{"compound": "amorphous Ga-Zn oxide (Ga:Zn = 5:1)", "system": "O atom (neighbours Ga at 1.85 Å (which has 5 O), Ga at 1.87 Å (4 O), Ga at 2.06 Å (5 O)), defect-free, quenched sample 4, 1 eV broadening, energy scale calibrated to ZnO's measured peak", "method": "r2SCAN with half a core hole", "remark": "not checked against measurements; a learned potential made the glass", "peak cross-section of the O K-edge absorption (1st of 4 peaks) [Mb]": 1.08, "peak cross-section of the O K-edge absorption (2nd of 4 peaks) [Mb]": 1.00, "peak cross-section of the O K-edge absorption (3rd of 4 peaks) [Mb]": 0.87, "peak cross-section of the O K-edge absorption (4th of 4 peaks) [Mb]": 0.64}
{"compound": "amorphous In-Ga-O with In:Ga = 1:2", "system": "O atom (neighbours Ga at 1.98 Å (which has 5 O), In at 2.13 Å (5 O), Ga at 2.14 Å (6 O), In at 2.22 Å (6 O)), quenched structure 2, no defects, broadening of 1 eV, energy axis shifted so the ZnO peak matches experiment", "method": "LAK with a full core hole on r2SCAN geometries", "remark": "not checked against measurements; a learned potential made the glass", "peak cross-section of the O K-edge absorption (1st of 3 peaks) [Mb]": 0.89, "peak cross-section of the O K-edge absorption (2nd of 3 peaks) [Mb]": 0.90, "peak cross-section of the O K-edge absorption (3rd of 3 peaks) [Mb]": 0.94}
{"compound": "amorphous phase of In-Ga-Zn-O with 2:1:3 cation stoichiometry", "system": "O atom (neighbours Ga at 1.82 Å (which has 4 O), Zn at 1.97 Å (4 O), In at 2.19 Å (5 O)), quenched structure 4, no defects, broadening of 1 eV, energy axis shifted so the ZnO peak matches experiment", "method": "r2SCAN with a full core hole", "remark": "not checked against measurements; a learned potential made the glass", "peak cross-section of the O K-edge absorption (1st of 4 peaks) [Mb]": 0.93, "peak cross-section of the O K-edge absorption (2nd of 4 peaks) [Mb]": 0.70, "peak cross-section of the O K-edge absorption (3rd of 4 peaks) [Mb]": 0.38, "peak cross-section of the O K-edge absorption (4th of 4 peaks) [Mb]": 0.38}
{"compound": "low-density amorphous structure of InGaZnO4 at 5.24 grams per cubic centimetre", "system": "O atom (of a hydroxyl; neighbours Zn at 2.00 Å (which has 4 O), Zn at 2.06 Å (4 O), Zn at 2.11 Å (4 O); H at 0.987 Å; 0.99 Å from the defect) at interstitial H (charge +1; as a hydroxyl; nearest metals Zn at 2.4 Å, Zn at 2.4 Å, Zn at 2.7 Å, In at 2.8 Å and Ga at 2.9 Å), spectral broadening 1 eV, measured ZnO peak used as the energy calibration standard", "method": "r2SCAN with half a core hole", "remark": "not checked against measurements; a learned potential made the glass; includes a lasting rearrangement of the glass", "peak cross-section of the O K-edge absorption (the only peak) [Mb]": 1.48}